1. BaOsF6 [R-3m], K incorporated on the Ba sublattice (K_Ba), 1/4 substitution: DFT-LDA net spin magnetisation per cell 9 μB, max. atomic spin moment m_s 1.706 μB
2. Hf3Ge2 [P4/mbm], Be incorporated on the Ge sublattice (Be_Ge), 1/12 substitution: HSE06 hybrid DFT density of states within about 0.4 eV of the Fermi energy 0.526 states/eV per atom
3. face-centered cubic Pt, substitutional Sn (Sn_Pt), 1/27 substitution: DFT (PBEsol) density of states within about 0.4 eV of the Fermi energy 1.321 states/eV per atom
4. Y2Cu6Al [P-3m1], Sc incorporated on the Y sublattice (Sc_Y), 1/6 substitution: DFT (PBEsol) density of states within about 0.4 eV of the Fermi energy 0.513 states/eV per atom
5. Sr2Ta2O7 [Cmcm]: SevenNet-l3i5 (machine-learned potential) formation enthalpy -3.06 eV atom⁻¹
6. Au4Cu5Zn [C2/m], (010) face, t_film = 5.8 Å: r2SCAN meta-GGA surface energy per unit area 1.33 J/m^2
7. IrRh2 [I4_1/amd], (001) face, t_film = 5.7 Å: HSE06 hybrid DFT theoretical electronic band gap 0.00 eV
8. PtCoO2 delafossite, Mg incorporated on the Co sublattice (Mg_Co), 1/7 substitution: HSE06 hybrid DFT density of states within about 0.4 eV of the Fermi energy 0.090 states/eV per atom
9. LaIr [P63/mmc]: HSE06 hybrid DFT density of states within about 0.4 eV of the Fermi energy 0.329 states/eV per atom
10. CsCl-type RhIn, Ta incorporated on the Rh sublattice (Ta_Rh), 1/16 substitution: WC (remark: doubtful: it includes the strain energy of another functional's geometry) substitution energy 2.41 eV
11. YNi2CuGa4 [R-3m], (11-20) face, t_film = 8.1 Å: HSEsol workfunction 4.35 eV
12. TiNbWN3 [P-6], neutral Nb vacancy, 36-atom cell: r2SCAN meta-GGA average outward displacement of the defect's nearest neighbors 0.089 Å, largest host-atom relaxation distance 0.166 Å
13. CsKMg2SbAs [Imm2]: PET-MAD-S 1.6 (machine-learned potential) average volume per atom 32.2 Å³ per atom
14. Pd14ZnAs [Amm2]: r2SCAN meta-GGA density of states within about 0.4 eV of the Fermi energy 1.032 states/eV per atom
15. As4Se3 [R-3m]: HSE06+D3(BJ) theoretical E_gap (HOMO-LUMO) 0.022 eV
16. Ba2TaS2Se2 [I4/mmm], (100) surface, 4.8 Å film: rev-vdW-DF2 theoretical electronic band gap 0.00 eV
17. Fe4PtPd2Ni3 [P4mm], Co incorporated on the Fe sublattice (Co_Fe) (site 4 of 4), x_Co = 25%: r2SCAN meta-GGA density of states within about 0.4 eV of the Fermi energy 0.788 states/eV per atom, spin polarization near the Fermi level -57.72 %, net spin magnetisation per cell 14.13 μB, max. atomic spin moment m_s 3.187 μB
18. YAg8 [I4/mmm], (101) face, t_film = 7.6 Å: HSE06 hybrid DFT (remark: doubtful) density of states within about 0.2 eV of the Fermi energy 0.413 states/eV per atom
19. VCr2Mn3 [P4/mmm]: SevenNet-l3i5 (machine-learned potential) average volume per atom 11.8 Å³ per atom
20. GaTaO4 [Pna2_1], (010) face, t_film = 13.9 Å: AM05 ionization potential 7.74 eV
21. Ti3N [P6322]: OFR2 (remark: doubtful: the average over energy may be far from the value at the Fermi level itself, and can even change the other way) density of states within about 0.4 eV of the Fermi energy 0.697 states/eV per atom
22. CsZnAs [C2/m], (010) face, t_film = 6.3 Å: HSE12s EA 2.65 eV
23. YPo [Fm-3m]: LAK density of states within about 0.4 eV of the Fermi energy 0.724 states/eV per atom
24. Mn3AlB4 [Pmmm], neutral vacancy on the B sublattice (V_B) (3-fold site), relative to the pure elements, supercell of 32 atoms: HSE06 hybrid DFT (remark: doubtful: it includes the strain energy of another functional's geometry) formation energy E_f 0.30 eV